Formula	Space group	Functional	Volume [Å³/atom]
Ba3ClF5	#123	r²SCAN	21.4